Task: estimate the DD-RSH-CAM result for Si at the C position (Si_{C}) in antifluorite Mg2C.
Answer: transition level above valence band (+1/0) 0.08 eV and transition level below conduction band (+1/0) 1.47 eV

Q: What does HSE give for P at the Si position neighboring N at the O position (P_{Si}–N_{O}) in zircon-type ZrSiO4 (remark: N_O–P_Si(+6) may not be converged; N_O–P_Si(+5) may not be converged; the host may rearrange around N_O–P_Si(+5))?
A: The transition level above valence band (+6/+5) is 0.43 eV and the transition level below conduction band (+6/+5) is 6.03 eV.

Q: What does r2SCAN+rVV10 with HSE06 band edges give for V on La's site in rock-salt LaP (Fm-3m) (remark: further charges may be stable)?
A: The transition level above valence band (+2/+1) is 0.06 eV and the transition level below conduction band (+2/+1) is 0.07 eV.

Q: What does r2SCAN with HSE06 band edges give for N at the O position (N_{O}) in orthorhombic CaGeO3 perovskite (8d site (0.21, 0.54, 0.71))?
A: The transition level above valence band (+1/0) is 1.45 eV, the transition level below conduction band (+1/0) is 2.44 eV, the transition level above valence band (0/-1) is 2.30 eV and the transition level below conduction band (0/-1) is 1.58 eV.

Q: What does r2SCAN+rVV10 with HSE06 band edges give for Ce at the Cd position (Ce_{Cd}) in ordered Mg0.2Cd0.8S (I-4, no. 82) (remark: further charges may be stable)?
A: The transition level above valence band (+2/+1) is 0.10 eV and the transition level below conduction band (+2/+1) is 2.48 eV.

Q: What does r2SCAN with HSE06 band edges give for a H interstitial (H_{i}) in Sc2TeO6 (P4_2/mnm, no. 136)?
A: The transition level above valence band (+1/-1) is 3.04 eV and the transition level below conduction band (+1/-1) is 1.30 eV.

Task: estimate the HSE result for Li on Sr's site in SrZn2O3 (Immm) (remark: further charges may be stable).
Answer: transition level above valence band (0/-1) 0.04 eV and transition level below conduction band (0/-1) 2.95 eV

Task: estimate the HSE result for a vacant Se site (Vac_{Se}) in ordered MgTe0.25Se0.75 (R3m, no. 160) (at (0, 0, 0.55), Wyckoff 3a) (remark: further charges may be stable).
Answer: transition level above valence band (+2/0) 1.18 eV and transition level below conduction band (+2/0) 1.27 eV